Simulation summary

| crystal | symmetry | method | remark | result |
|---|---|---|---|---|
| ZnSnO3 | R32 | SevenNet-l3i5 (machine-learned potential) | - | C44 45.06 GPa; Poisson's ratio (Voigt–Reuss–Hill average) 0.355 |
| HgSiO3 | R-3c | MACE-MPA-0 (machine-learned potential) | - | C44 57.23 GPa; maximum zone-centre phonon frequency ω_max of the modelled cell 728.2 cm^-1; Poisson's ratio (Voigt–Reuss–Hill average) 0.339; longitudinal acoustic velocity (polycrystalline average) 5.917 km/s; S-wave velocity of the polycrystalline material 2.923 km/s; θD from the mean sound velocity 452.2 K |
| GaInAlScO6 | R3 | SevenNet-0 (machine-learned potential) | - | C44 73.52 GPa; maximum zone-centre phonon frequency ω_max of the modelled cell 645.9 cm^-1; enthalpy of mixing ΔH_mix from the R3 end members ScIn2GaO6 and ScAl2GaO6 3.808 meV atom⁻¹; Poisson's ratio (Voigt–Reuss–Hill average) 0.318; longitudinal acoustic velocity (polycrystalline average) 7.292 km/s; S-wave velocity of the polycrystalline material 3.767 km/s |
| PbMgBa | P4/nmm | PET-OMAD-S (machine-learned potential) | - | C44 11.17 GPa; Poisson's ratio (Voigt–Reuss–Hill average) 0.246; longitudinal acoustic velocity (polycrystalline average) 2.767 km/s; S-wave velocity of the polycrystalline material 1.606 km/s; θD from the mean sound velocity 165.2 K |
| Pb2BeMgP4 | I-4 | PET-OMat-S (machine-learned potential) | - | C44 39.00 GPa; Poisson's ratio (Voigt–Reuss–Hill average) 0.279; longitudinal acoustic velocity (polycrystalline average) 4.387 km/s; S-wave velocity of the polycrystalline material 2.430 km/s; θD from the mean sound velocity 279.6 K |
| Ru2GeSi | Fm-3m | DFT (PBEsol) | - | C44 71.15 GPa; Poisson's ratio (Voigt–Reuss–Hill average) 0.325; longitudinal acoustic velocity (polycrystalline average) 6.357 km/s; S-wave velocity of the polycrystalline material 3.237 km/s; θD from the mean sound velocity 460.2 K |
| TlCd2AgS4 | I-42m | DFT (PBEsol) | - | C44 23.45 GPa; Poisson's ratio (Voigt–Reuss–Hill average) 0.378; longitudinal acoustic velocity (polycrystalline average) 3.807 km/s; S-wave velocity of the polycrystalline material 1.686 km/s; θD from the mean sound velocity 194.2 K |
| ilmenite-type ZnGeO3 | R-3 | DFT (PBEsol) | - | C44 26.13 GPa; Poisson's ratio (Voigt–Reuss–Hill average) 0.363; longitudinal acoustic velocity (polycrystalline average) 6.467 km/s; S-wave velocity of the polycrystalline material 2.995 km/s; θD from the mean sound velocity 467.5 K |
| Al2CuTi | R-3m | PET-OMAD-S (machine-learned potential) | - | C44 62.71 GPa; Poisson's ratio (Voigt–Reuss–Hill average) 0.301; longitudinal acoustic velocity (polycrystalline average) 5.979 km/s; S-wave velocity of the polycrystalline material 3.188 km/s; θD from the mean sound velocity 431.2 K |
| ordered PbSn2S1.5Se1.5 | P-3m1 | DFT (PBEsol) | - | C44 50.61 GPa; Poisson's ratio (Voigt–Reuss–Hill average) 0.266; longitudinal acoustic velocity (polycrystalline average) 3.896 km/s; S-wave velocity of the polycrystalline material 2.198 km/s; θD from the mean sound velocity 247.1 K |
| Ca4SnP | P4/mmm | PET-OMat-S (machine-learned potential) | - | C44 17.30 GPa; Poisson's ratio (Voigt–Reuss–Hill average) 0.234; longitudinal acoustic velocity (polycrystalline average) 4.963 km/s; S-wave velocity of the polycrystalline material 2.925 km/s; θD from the mean sound velocity 306.6 K |
| GaZn3Ni3 | R-3m | MACE-MPA-0 (machine-learned potential) | - | C44 38.28 GPa; Poisson's ratio (Voigt–Reuss–Hill average) 0.334; longitudinal acoustic velocity (polycrystalline average) 4.804 km/s; S-wave velocity of the polycrystalline material 2.398 km/s; θD from the mean sound velocity 336.5 K |
| AlHg2ZnSr2 | P-6m2 | PET-MAD-S 1.6 (machine-learned potential) | - | C44 21.96 GPa; maximum zone-centre phonon frequency ω_max of the modelled cell 217.7 cm^-1; Poisson's ratio (Voigt–Reuss–Hill average) 0.284; longitudinal acoustic velocity (polycrystalline average) 3.035 km/s; S-wave velocity of the polycrystalline material 1.667 km/s; θD from the mean sound velocity 184.3 K |
| HgCd2SSe2 | P3m1 | PET-OMat-S (machine-learned potential) | - | C44 13.29 GPa; Poisson's ratio (Voigt–Reuss–Hill average) 0.348; longitudinal acoustic velocity (polycrystalline average) 3.344 km/s; S-wave velocity of the polycrystalline material 1.613 km/s; θD from the mean sound velocity 175.9 K |
| AlCoTi | P63/mmc | EAM (force field) | doubtful: it relaxed to a cell whose proportions differ from the given one's by over 8% | C44 7.83 GPa; Poisson's ratio (Voigt–Reuss–Hill average) 0.402; longitudinal acoustic velocity (polycrystalline average) 4.918 km/s; S-wave velocity of the polycrystalline material 1.995 km/s; θD from the mean sound velocity 271.2 K |
| La5NS4 | R-3m | SevenNet-0 (machine-learned potential) | - | C44 44.30 GPa; Poisson's ratio (Voigt–Reuss–Hill average) 0.347; longitudinal acoustic velocity (polycrystalline average) 4.660 km/s; S-wave velocity of the polycrystalline material 2.258 km/s; θD from the mean sound velocity 262.1 K |
| Cd4ZnSeTe4 | I-4m2 | PET-MAD-S 1.6+D3(BJ) (machine-learned potential) | - | C44 20.69 GPa; Poisson's ratio (Voigt–Reuss–Hill average) 0.344; longitudinal acoustic velocity (polycrystalline average) 3.321 km/s; S-wave velocity of the polycrystalline material 1.620 km/s; θD from the mean sound velocity 170.8 K |
| MnPbAg2Cl6 | R-3 | DFT (PBEsol) | - | C44 9.10 GPa; maximum spin magnetic moment on a single atom 4.417 μ_B; Poisson's ratio (Voigt–Reuss–Hill average) 0.381; longitudinal acoustic velocity (polycrystalline average) 3.097 km/s; S-wave velocity of the polycrystalline material 1.360 km/s; θD from the mean sound velocity 156.3 K |
| Al3NiNb2 | P63/mmc | PET-OMat-S (machine-learned potential) | - | C44 106.6 GPa; Poisson's ratio (Voigt–Reuss–Hill average) 0.213; longitudinal acoustic velocity (polycrystalline average) 7.012 km/s; S-wave velocity of the polycrystalline material 4.233 km/s; θD from the mean sound velocity 564.9 K |
| RbK2ReO4 | I-4 | DFT (r2SCAN) | - | C44 12.98 GPa; Poisson's ratio (Voigt–Reuss–Hill average) 0.307; longitudinal acoustic velocity (polycrystalline average) 3.526 km/s; S-wave velocity of the polycrystalline material 1.862 km/s; θD from the mean sound velocity 230.9 K |
| Fe8Ir | I4/mmm | PET-OMat-S (machine-learned potential) | - | C44 110.2 GPa; Poisson's ratio (Voigt–Reuss–Hill average) 0.251; longitudinal acoustic velocity (polycrystalline average) 5.110 km/s; S-wave velocity of the polycrystalline material 2.945 km/s; θD from the mean sound velocity 424.8 K |
| IrPtGe4 | I41/amd | PET-OMAD-S (machine-learned potential) | - | C44 18.28 GPa; Poisson's ratio (Voigt–Reuss–Hill average) 0.430; longitudinal acoustic velocity (polycrystalline average) 3.785 km/s; S-wave velocity of the polycrystalline material 1.325 km/s; θD from the mean sound velocity 172.9 K |
| ordered Ba0.5Sr0.5AgZn | P-3m1 | PET-OMAD-S (machine-learned potential) | - | C44 16.19 GPa; Poisson's ratio (Voigt–Reuss–Hill average) 0.304; longitudinal acoustic velocity (polycrystalline average) 3.197 km/s; S-wave velocity of the polycrystalline material 1.698 km/s; θD from the mean sound velocity 189.8 K |
| ordered NiGa0.8Al0.2 | P4/mmm | MACE-MPA-0 (machine-learned potential) | - | C44 82.06 GPa; Poisson's ratio (Voigt–Reuss–Hill average) 0.378 |